Calculated properties

crystal	symmetry	case	theory	remark	defect formation energy [eV]
Y6PAs5	No. 12	neutral vacancy on the As sublattice (VAs) (site 3 of 3), 36-atom cell, from the pure elements	DFT (LDA)	doubtful: it includes the strain energy of another functional's geometry	3.5
InNi4Y	No. 216	neutral vacancy on the Ni sublattice (VNi), 24-atom cell, from the pure elements	DFT (r2SCAN)	-	1.5
CrY3Mg2S8	No. 166	neutral vacancy on the Mg sublattice (VMg), 28-atom cell, from the pure elements	DFT (r2SCAN)	-	5.7
CuLaO3	No. 14	neutral vacancy on the La sublattice (VLa), 40-atom cell, from the pure elements	DFT (r2SCAN)	-	12.9
In2TeS4	No. 87	neutral vacancy on the S sublattice (VS), 28-atom cell, from the pure elements	DFT-PBEsol	-	1.5
V3HfC4	No. 166	neutral vacancy on the vanadium sublattice (v_{V}) (site 1 of 2), 32-atom cell, from the pure elements	hybrid DFT (HSE06)	doubtful: it includes the strain energy of another functional's geometry	6.3
Mn6BGe2	No. 189	neutral vacancy on the Mn sublattice (VMn) (14-fold site), 27-atom cell, from the pure elements	DFT (LDA)	doubtful: it includes the strain energy of another functional's geometry	2.3
In6Ag2Au5Sb2	No. 1	neutral vacancy on the Sb sublattice (VSb) (10-fold site), 30-atom cell, from the pure elements	hybrid DFT (HSE06)	doubtful: it includes the strain energy of another functional's geometry	0.9
Sn2Ca6O	No. 225	neutral vacancy on the O sublattice (VO), 36-atom cell, from the pure elements	DFT-PBEsol	-	6.6
Mo2IrRh	Pmm2	neutral Mo vacancy (site 2 of 2), 32-atom cell, from the pure elements	hybrid DFT (HSE06)	doubtful: it includes the strain energy of another functional's geometry	3.5
IrCa4	No. 221	neutral vacancy on the Ca sublattice (VCa) (2-fold site), 40-atom cell, Ca-rich	PET-OMAD-S (machine-learned potential)	-	-0.3
RhIrTa	No. 194	neutral vacancy on the Ir sublattice (VIr), 36-atom cell, from the pure elements	hybrid DFT (HSE06)	doubtful: it includes the strain energy of another functional's geometry	2.7